First-principles data

| Crystal | Symmetry | Case | Theory | Remark | Result |
|---|---|---|---|---|---|
| tetragonal In$_{2}$Zr | I4$_{1}$/amd, no. 141 | (001) face, t$_{film}$ = 13.6 Å | r²SCAN+SOC | doubtful: it includes the strain energy of another functional's geometry | surface energy 1.11 J/m2 |
| Y6MoO12 | R-3 | Ti substituting for Y, 1 in 12 | r2SCAN meta-GGA | - | net spin moment of the cell 1 μB |
| triclinic Ni$_{2}$Pd$_{13}$ | P$\bar{1}$, no. 2 | neutral palladium on the nickel site (Pd$_{Ni}$), Ni-rich limit, 30-atom supercell | MACE-MPA-0 (machine-learned potential) | - | formation energy -0.15 eV |
| cubic GaCuLaCa | F$\bar{4}$3m, no. 216 | (110) face, t$_{film}$ = 12.8 Å | r2SCAN meta-GGA | - | surface energy 0.84 J/m2 |
| antiperovskite SnSr$_{3}$O | - | - | DFT-LDA | - | longitudinal speed of sound in a polycrystal 4.691 km/s; transverse speed of sound in a polycrystal 2.896 km/s; elastic Debye temperature 323.6 K |
| ramsdellite TiO$_{2}$ | - | tungsten-on-titanium substitution (W$_{Ti}$), site fraction 1/8 | DFT (PBEsol) | doubtful: the moment doesn't fit the electron count, so bands are partly filled on this k-mesh | net spin moment of the cell 1.589 μB; largest spin moment on one atom 0.351 μB |
| B1 ZnO | - | (110) face, t$_{film}$ = 4.5 Å | r2SCAN meta-GGA | - | surface energy 1.93 J/m2 |
| cubic CuF$_{3}$ | Im$\bar{3}$, no. 204 | - | DFT (PBEsol) | - | density of states within about 0.4 eV of the Fermi level 0.440 states/eV per atom |
| Na5InS4 | P21/m | Zn substituting for In, 1 in 4 | TM | - | theoretical widest gap near the Fermi level 2.012 eV; theoretical gap between filled and empty levels 0.059 eV |
| tetragonal InCuTiMg | P4mm, no. 99 | (110) face, t$_{film}$ = 4.3 Å | HSE06 hybrid DFT | doubtful: it includes the strain energy of another functional's geometry | surface energy 1.11 J/m2 |
| TaMoSi | Ima2 | (010) surface, 9.0 Å film | HISS | - | density of states within about 0.2 eV of the Fermi level 0.682 states/eV per atom |
| triclinic MoCa$_{2}$N$_{3}$ | P$\bar{1}$, no. 2 | - | vdW-DF-C09 | - | electron effective mass 0.91 m_e |